First-principles data

At the PBEsol level, CuScBaSe3 (space group Cmcm, no. 63) (+3% [100] uniaxial strain, lateral dimensions fixed) shows a hole mass (harmonic mean over directions) of 0.397 m_e, an energy relative to the unstrained cell of 7.039 meV/atom and a uniaxial stress, positive in tension of 3.227 GPa.
According to LDA, SnGa2MgO6 (space group R3, no. 146) has a hole mass (harmonic mean over directions) of 1.629 m_e.
According to PBEsol, CsHg2InTe4 (space group I222) has a hole mass (harmonic mean over directions) of 0.684 m_e, a shear modulus (Hill average) of 6.88 GPa, a Young's modulus (Hill average) of 17.65 GPa, a Poisson's ratio (Hill average) of 0.282 and a longitudinal speed of sound in a polycrystal of 1.911 km/s.
According to r2SCAN, Bi2Ag2Ca2Se3S3 (space group Pm, no. 6) (at the lattice parameters of Sr2Ag2Bi2Se3S3) (remark: doubtful) has a hole mass (harmonic mean over directions) of 1.305 m_e.
According to BLYP, ScTlSe2O8 (space group P-3m1) (remark: doubtful) has a hole mass (harmonic mean over directions) of 2.342 m_e.
According to r2SCAN+D3(BJ), Zr2HfSe6 (space group P-31c, no. 163) ((0001) biaxial strain, ε = +2%) has a hole mass (harmonic mean over directions) of 0.548 m_e, an energy relative to the unstrained cell of 8.430 meV/atom and a mean in-plane stress, positive in tension of 2.632 GPa.
At the GFN1-xTB (tight binding) level, SiC (space group P3m1, no. 156) ((11-20) biaxial strain, ε = +1%) shows a hole mass (harmonic mean over directions) of 0.955 m_e, an energy relative to the unstrained cell of 3.208 meV/atom and a mean in-plane stress, positive in tension of 4.485 GPa. Experiment gives unstrained SiC (phase not stated) a hole mass of 1 m_e.
According to PBEsol, Ta3Bi4LiO14 (space group C2/c, no. 15) has a hole mass (harmonic mean over directions) of 1.237 m_e, a shear modulus (Hill average) of 70.50 GPa, a Young's modulus (Hill average) of 178.3 GPa, a Poisson's ratio (Hill average) of 0.265 and a longitudinal speed of sound in a polycrystal of 4.930 km/s.
According to r2SCAN, VMgO2 (space group C2/m, no. 12) (remark: doubtful) has a hole mass (harmonic mean over directions) of 2.964 m_e.
According to r2SCAN, Sn2MgSe2Te (space group Fmm2, no. 42) has a hole mass (harmonic mean over directions) of 0.154 m_e.
According to HISS, C4H5BrClN3 (space group P-1, no. 2) (at 1 GPa) (remark: doubtful) has a hole mass (harmonic mean over directions) of 1.343 m_e.
According to HSE06, LuAsO3 (space group R3m, no. 160) (remark: doubtful) has a hole mass (harmonic mean over directions) of 4.307 m_e.
At the TASK level, C9H8ClNO3 (space group P-1, no. 2) (at 3 GPa) (remark: doubtful) shows a hole mass (harmonic mean over directions) of 3.597 m_e.
At the PBEsol level, Ge2Mg2S3Te (space group Cm, no. 8) shows a hole mass (harmonic mean over directions) of 0.313 m_e.
At the r2SCAN level, ordered Hf0.25Zr0.75O2 (space group C222, no. 21) (at the lattice parameters of HfTi3O8) shows a hole mass (harmonic mean over directions) of 0.951 m_e.
At the SCAN+rVV10 level, Pb4MgS5 (space group R-3m, no. 166) shows a hole mass (harmonic mean over directions) of 0.184 m_e.
At the PBEsol level, CaK2Br4 (space group I4/mmm, no. 139) (at the lattice parameters of Rb2CaBr4) shows a hole mass (harmonic mean over directions) of 1.929 m_e.
At the PBEsol level, InGa2Al4N7 (space group R3m) shows a hole mass (harmonic mean over directions) of 0.728 m_e.
According to HLE16, Be4CdS3Te2 (space group Imm2, no. 44) (+3.38% shear deformation between [001] and [100]) has a hole mass (harmonic mean over directions) of 0.557 m_e.
At the MN15-L level, TiSi3C4 (space group Amm2, no. 38) (remark: doubtful) shows a hole mass (harmonic mean over directions) of 2.070 m_e.
At the r2SCAN+rVV10 level, MnMg2Br6 (space group R-3, no. 148) (remark: doubtful) shows a hole mass (harmonic mean over directions) of 3.185 m_e.
According to HSE06+D3, N (space group P6_3/mmc, no. 194) (at 1.5 GPa) (remark: doubtful: two programs disagree under rev-vdW-DF2) has a hole mass (harmonic mean over directions) of 2.538 m_e.
According to TASK, AuCuCs2Cl2Br4 (space group I4/mmm, no. 139) (under uniaxial strain of -3% in the [100] direction) (remark: doubtful) has a hole mass (harmonic mean over directions) of 0.410 m_e.
At the vdW-DF-cx level, Zn2CdPbSe4 (space group P3m1, no. 156) shows a hole mass (harmonic mean over directions) of 0.690 m_e.